formula  symmetry  method  remark  mixing enthalpy with respect to P3̄m1 Pt₂In₃ and P3̄m1 Pt₂Al₃ [meV/atom]
monoclinic Al1 In2 Pt2  Cm, no. 8  HISS  doubtful: it includes the strain energy of another functional's geometry  85.16